First-principles data

With r2SCAN+rVV10//rev-vdW-DF2, we obtain for WOBr2_ads on tungsten (110) (remark: the same calculation in rev-vdW-DF2 missed its lab check; some starts fell apart, so it may be short-lived) an adsorption energy (negative if bound) of -5.64 eV and a formation energy (against W(s), HBr(g), H2O(g) and H2(g)) of -4.23 eV.

Calculations on SiF2I2 on the Si-terminated (10-12) surface of NbSi2 with r2SCAN+rVV10//rev-vdW-DF2 (remark: the same calculation in rev-vdW-DF2 missed its lab check) yield an adsorption energy (negative if bound) of -0.54 eV and a formation energy (against HF(g), SiH4(g), HI(g) and H2(g)) of -4.53 eV.

With RPBE-D3//r2SCAN+rVV10, we obtain for SiMeCl3 adsorbed on bare Si(100), with buckled dimers (p(2×2)) (molecularly adsorbed at 0.85 per nm²) (remark: the same calculation in r2SCAN+rVV10 missed its lab check; at best metastable, as a reacted form is lower in r2SCAN+rVV10) an adsorption energy (negative if bound) of -0.42 eV.

Calculations on MgCp2 adsorbed on bare bixbyite Y2O3(111) (molecularly adsorbed at 0.52 per nm²) with ωB97M-V//r2SCAN+rVV10 (remark: not checked against measurements; partly dissociated, with a bond stretched by over 18%) yield an adsorption energy (negative if bound) of -2.40 eV.

Calculations on TaF5 on unpassivated C54-TiSi2(001) (molecularly adsorbed at 0.64 per nm²) with r2SCAN+rVV10 (remark: not checked against measurements; the thin slab distorts; counts from the monomer, though the vapour can be largely dimers; the surface is metastable, as it has a lower form; at best metastable, as a reacted form is lower in r2SCAN+rVV10) yield an adsorption energy (negative if bound) of -2.62 eV.

Calculations on SiCl3CH3 adsorbed on Si-terminated Mo3Si(110) with r2SCAN+rVV10//rev-vdW-DF2 (remark: the same calculation in rev-vdW-DF2 missed its lab check) yield an adsorption energy (negative if bound) of -0.52 eV and a formation energy (against CH4(g), SiH4(g), HCl(g) and H2(g)) of -3.01 eV.

Calculations on benzotriazole adsorbed on dried amorphous SiO2, with strained, exposed Si and 1.4 free OH per nm² (molecularly adsorbed at 0.69 per nm²) with r2SCAN+rVV10 (remark: this method missed its lab check; one small patch, and a learned potential made the glass; the surface is metastable, as it has a lower form) yield an adsorption energy (negative if bound) of -1.74 eV.

With RPBE//rev-vdW-DF2, we obtain for chd adsorbed on Mo(110) precovered with 10.7 H per nm² (1.12 nm² cell, chd: 1,3-cyclohexadiene) (remark: the same calculation in rev-vdW-DF2 missed its lab check on clean surfaces) an adsorption energy (negative if bound) of -0.56 eV and a change in adsorption energy from the clean surface (positive if weaker) of 0.44 eV.